Simulation summary

According to DD-PBE0 on HSE06 geometries, Cl replacing C next to an interstitial N atom in 4H-SiC (4H polytype, charge -1, spin 1/2, on the hexagonal site of C, about Cs symmetry, nucleus: Si with 4 C at 1.84 to 1.90 Å and 1 Si at 2.51 Å, 2.51 Å from the atom with the most spin, mean of 2 alike) has a site spin magnetisation (Voronoi-cell integration) of 0.043 electrons.
At the PBEsol on HSE06 geometries level, Si replacing Hf next to Ti replacing Hf in HfO<sub>2</sub> in Pca2<sub>1</sub> (charge -3, spin 3/2, about C1 symmetry, nucleus: Ti with 7 O at 2.19 to 2.40 Å, part of the defect and with the most spin) (remark: a state with opposed spins is lower; the ground state is unsure; the electron may be partly the host's own) shows a site spin magnetisation (Voronoi-cell integration) of 1.479 electrons.